Computed values

Compound & Symmetry & Functional & θ_D from elastic constants [K] \\
\hline
Zn2CaRb2Se3S & Cm & r2SCAN & 225.7 \\
HfK2H6 & P-62m & PBEsol & 359.7 \\
Y6P5As & C2/m & PBEsol & 418.2 \\
RhLaMgSi2 & F222 & r2SCAN & 414.0 \\
BiSc2SbS4 & C2 & PET-OMAD-S (machine-learned potential) & 224.8 \\
ScInTe2 & R-3m & r2SCAN & 212.7 \\
Sc6SiSe5 & C2/m & PBEsol & 390.7 \\
LaY2Lu3N6 & C2/m & r2SCAN & 499.3 \\
ZnAl4As4Se & R3m & PBEsol & 355.8 \\
SrCaMg4Ag2 & Pmm2 & PET-OMat-S (machine-learned potential) & 226.1 \\
MgBePbGeP4 & I-4 & PET-OMat-S (machine-learned potential) & 346.7 \\
Pb3ZnSe4 & Pm-3m & MACE-MPA-0 (machine-learned potential) & 186.3 \\